DFT results

[r2SCAN] Ti4Ta3 (space group P21/m): ⟨q_Bader⟩(Ti) = 0.67 e, ⟨q_Bader⟩(Ta) = -0.89 e
[r2SCAN] monoclinic Au3Sn2Si (space group C2/c, no. 15): ⟨q_Bader⟩(Au) = -0.77 e, ⟨q_Bader⟩(Sn) = 0.70 e, ⟨q_Bader⟩(Si) = 0.90 e
[r2SCAN] tetragonal Y11Al2Ge8 (space group I4/mmm, no. 139): ⟨q_Bader⟩(Y) = 1.58 e, ⟨q_Bader⟩(Al) = -0.86 e, ⟨q_Bader⟩(Ge) = -1.95 e
[r2SCAN+rVV10] rhombohedral NaPbIn2I6 (space group R3, no. 146): ⟨q_Bader⟩(Na) = 0.87 e, ⟨q_Bader⟩(Pb) = 1.02 e, ⟨q_Bader⟩(In) = 0.76 e, ⟨q_Bader⟩(I) = -0.57 e
[r2SCAN] tetragonal La2Pt4Zn3Ge (space group P-4m2, no. 115): ⟨q_Bader⟩(La) = 1.71 e, ⟨q_Bader⟩(Pt) = -1.17 e, ⟨q_Bader⟩(Zn) = 0.36 e, ⟨q_Bader⟩(Ge) = 0.19 e
[r2SCAN] BaLa2WO7 (space group P21/c): ⟨q_Bader⟩(Ba) = 1.60 e, ⟨q_Bader⟩(La) = 2.17 e, ⟨q_Bader⟩(W) = 3.09 e, ⟨q_Bader⟩(O) = -1.29 e
[r2SCAN+rVV10] Fr2TcBr6 (space group Fm-3m): ⟨q_Bader⟩(Fr) = 0.86 e, ⟨q_Bader⟩(Tc) = 1.43 e, ⟨q_Bader⟩(Br) = -0.53 e
[r2SCAN+rVV10] triclinic C13H16ClN5O3PtS (space group P-1, no. 2): ⟨q_Bader⟩(Cl) = -0.57 e
[r2SCAN+rVV10] AcS (space group Fm-3m): ⟨q_Bader⟩(Ac) = 1.69 e, ⟨q_Bader⟩(S) = -1.69 e
[r2SCAN] orthorhombic La2Mg3Sn4 (space group Cmce, no. 64): ⟨q_Bader⟩(La) = 1.39 e, ⟨q_Bader⟩(Mg) = 1.46 e, ⟨q_Bader⟩(Sn) = -1.79 e
[r2SCAN] orthorhombic BaZnO2 (space group Cmcm, no. 63): ⟨q_Bader⟩(Ba) = 1.53 e, ⟨q_Bader⟩(Zn) = 1.21 e, ⟨q_Bader⟩(O) = -1.37 e
[r2SCAN] tetragonal ordered SrGa3.5Al0.5 (space group P-4m2, no. 115): ⟨q_Bader⟩(Sr) = 1.37 e, ⟨q_Bader⟩(Ga) = -0.52 e, ⟨q_Bader⟩(Al) = 0.91 e
[r2SCAN+rVV10] C26H22MnN12 (space group P-1): ⟨q_Bader⟩(Mn) = 1.53 e, ⟨q_Bader⟩(C) = 0.24 e, ⟨q_Bader⟩(N) = -0.81 e, ⟨q_Bader⟩(H) = 0.09 e
[r2SCAN+U] monoclinic Ca3Cr2Si4O14 (space group C2/c, no. 15): ⟨q_Bader⟩(Ca) = 1.65 e, ⟨q_Bader⟩(Cr) = 1.89 e, ⟨q_Bader⟩(Si) = 3.31 e, ⟨q_Bader⟩(O) = -1.57 e
[r2SCAN] tetragonal YPt2Ge2 (space group P4/nmm, no. 129): ⟨q_Bader⟩(Y) = 1.82 e, ⟨q_Bader⟩(Pt) = -1.22 e, ⟨q_Bader⟩(Ge) = 0.30 e
[r2SCAN] rhombohedral Ag3BiS3 (space group R-3, no. 148): ⟨q_Bader⟩(Ag) = 0.41 e, ⟨q_Bader⟩(Bi) = 1.39 e, ⟨q_Bader⟩(S) = -0.87 e
[r2SCAN] orthorhombic CrRh4Ir (space group Cmmm, no. 65): ⟨q_Bader⟩(Cr) = 1.07 e, ⟨q_Bader⟩(Rh) = -0.15 e, ⟨q_Bader⟩(Ir) = -0.47 e
[r2SCAN] tetragonal W2RhB2 (space group P4/mbm, no. 127): ⟨q_Bader⟩(W) = 0.97 e, ⟨q_Bader⟩(Rh) = -0.65 e, ⟨q_Bader⟩(B) = -0.64 e
[r2SCAN] monoclinic Ca4AuIn (space group P2_1/m, no. 11): ⟨q_Bader⟩(Ca) = 1.25 e, ⟨q_Bader⟩(Au) = -2.39 e, ⟨q_Bader⟩(In) = -2.62 e
[r2SCAN] orthorhombic CuCoPdS4 (space group Imma, no. 74): ⟨q_Bader⟩(Cu) = 0.60 e, ⟨q_Bader⟩(Co) = 0.83 e, ⟨q_Bader⟩(Pd) = 0.59 e, ⟨q_Bader⟩(S) = -0.51 e
[r2SCAN] orthorhombic SrCaMnS3 (space group Pnma, no. 62): ⟨q_Bader⟩(Sr) = 1.54 e, ⟨q_Bader⟩(Ca) = 1.55 e, ⟨q_Bader⟩(Mn) = 1.13 e, ⟨q_Bader⟩(S) = -1.40 e
[r2SCAN] Ta2Ru3Zn (space group P4/mmm): ⟨q_Bader⟩(Ta) = 1.36 e, ⟨q_Bader⟩(Ru) = -0.99 e, ⟨q_Bader⟩(Zn) = 0.25 e
[r2SCAN] Y2Fe2B2C (space group C2/m): ⟨q_Bader⟩(Y) = 1.75 e, ⟨q_Bader⟩(Fe) = 0.01 e, ⟨q_Bader⟩(B) = -0.99 e, ⟨q_Bader⟩(C) = -1.52 e
[r2SCAN] monoclinic Ag3AlF6 (space group C2/m, no. 12): ⟨q_Bader⟩(Ag) = 0.78 e, ⟨q_Bader⟩(Al) = 2.63 e, ⟨q_Bader⟩(F) = -0.83 e
[r2SCAN] tetragonal MgIn5Sn (space group P4/mmm, no. 123): ⟨q_Bader⟩(Mg) = 1.42 e, ⟨q_Bader⟩(In) = -0.26 e, ⟨q_Bader⟩(Sn) = -0.12 e
[r2SCAN] orthorhombic Ba2Pd4Sn3 (space group Cmce, no. 64): ⟨q_Bader⟩(Ba) = 1.20 e, ⟨q_Bader⟩(Pd) = -0.69 e, ⟨q_Bader⟩(Sn) = 0.12 e
[r2SCAN+rVV10] Bi2AlS4I (space group C2/m): ⟨q_Bader⟩(Bi) = 1.33 e, ⟨q_Bader⟩(Al) = 2.33 e, ⟨q_Bader⟩(S) = -1.12 e, ⟨q_Bader⟩(I) = -0.53 e
[r2SCAN] monoclinic Na3GaF6 (space group P2_1/c, no. 14): ⟨q_Bader⟩(Na) = 0.91 e, ⟨q_Bader⟩(Ga) = 2.19 e, ⟨q_Bader⟩(F) = -0.82 e
[r2SCAN] orthorhombic La2IrAgGe4 (space group Amm2, no. 38): ⟨q_Bader⟩(La) = 1.57 e, ⟨q_Bader⟩(Ir) = -1.23 e, ⟨q_Bader⟩(Ag) = -0.57 e, ⟨q_Bader⟩(Ge) = -0.33 e
[r2SCAN+U] MgCoTeO6 (space group P-31c): ⟨q_Bader⟩(Mg) = 1.79 e, ⟨q_Bader⟩(Co) = 1.71 e, ⟨q_Bader⟩(Te) = 3.44 e, ⟨q_Bader⟩(O) = -1.16 e
[r2SCAN] monoclinic MoRu (space group C2/m, no. 12): ⟨q_Bader⟩(Mo) = 0.51 e, ⟨q_Bader⟩(Ru) = -0.51 e
[r2SCAN+rVV10] monoclinic C15H10BrHgI2N3O (space group P2_1/m, no. 11): ⟨q_Bader⟩(Br) = -0.11 e